Calculated properties

With r2SCAN+rVV10, we obtain for RhCd24Hg7Te32 (P-43m, #215) a volume of 34 Å³ per atom.
Calculations on Ti2HfC3 (P-3m1, #164) with r2SCAN yield a density of 7.85 g/cm³, an energy above competing phases of 43 meV/atom, a cohesive energy of 7.40 eV/atom and a states at Fermi level of 0.13 per eV per atom.
Calculations on the La_Mg defect in chalcopyrite magnesium silicon arsenide with the study of a defect in HSE06 (in r2SCAN's lattice) yield a defect's deepest level by HSE06, from the nearer band edge of 0.12 eV and a La's donor level below the conduction-band bottom, by HSE06 of 0.12 eV.
Calculations on Ti2ZrO6 (P1, #1) with DD-r2SCANH with spin-orbit coupling yield a computed band gap of 4.7 eV.
With HSE06, we obtain for TiGa2ZnN4 (I-42m, #121) a computed least direct gap of 4.49 eV and a computed band gap with spin-orbit coupling of 4.00 eV.
With r2SCAN, we obtain for WHf2Si2 (P4/mbm, #127) a volume of 16 Å³ per atom.
With a search for surface states (r2SCAN+rVV10), we obtain for SnPb4S5 (I4/mmm, #139) (remark: may differ on a face or cut of like energy) a computed reach of empty surface states into the gap of 0.00 eV, a computed reach of filled surface states into the gap of 0.00 eV and a computed part of the gap that surface states fill of 0.00 eV.
With r2SCAN+rVV10, we obtain for Bi4Te3S3 (R3m) a volume of 30 Å³ per atom.
With r2SCAN, we obtain for VCaF5 (C2/c, #15) a net moment of 0.0 μB per atom.
With r2SCAN, we obtain for LiCa7Pt24O48 (Cmmm) a bulk modulus of 206 GPa.
Calculations on Mo7IrSe16 (P1, #1) with r2SCAN+rVV10 yield a density of 7.08 g/cm³, an energy above competing phases of 96 meV/atom and a cohesive energy of 4.48 eV/atom.
Calculations on AgPt4Mg (Cmmm, #65) with r2SCAN yield a density of 16.21 g/cm³, an energy above competing phases of 115 meV/atom, a cohesive energy of 4.88 eV/atom and a states at Fermi level of 0.63 per eV per atom.